Computed values

crystal & system & method & remark & result \\
\hline
H interstitial near the SiO$_{2}$/4H-SiC(1$\bar{1}$00) interface & 2.9 Å into the 4H-SiC from interface 1, bonded to 1 C + 1 Si at charge +1, bonded to 3 Si at charge -1 & r²SCAN & one site in one model; its depth differs with its charge; the same calculation in HSE06 missed its lab check & trap energy E$_{T}$ − E$_{V}$ for the +1/-1 transition, with E$_{V}$ of 4H-SiC 1.53 eV \\
near-interface V_O at the 4H-SiC(0001)/Al$_{2}$O$_{3}$ interface & a-Al$_{2}$O$_{3}$/4H-SiC(0001) Si-face, interface 1, 3.4 Å into the a-Al$_{2}$O$_{3}$, site bonded to 3 Al & HSE06 & one site in one model; includes a wider rearrangement of the stack; not converged with the cell's size; a lower structure may be missing; this method missed its lab check & trap energy E$_{T}$ − E$_{V}$ for the +2/0 transition, with E$_{V}$ of 4H-SiC 2.15 eV; thermodynamic charge-transition level ε(+2/0) below the conduction-band minimum of 4H-SiC 0.99 eV; trap energy E$_{T}$ − E$_{V}$ for the +2/0 transition, with respect to the a-Al$_{2}$O$_{3}$ valence band 4.07 eV; CTL (+2/0) depth below the a-Al$_{2}$O$_{3}$ CBM 1.37 eV \\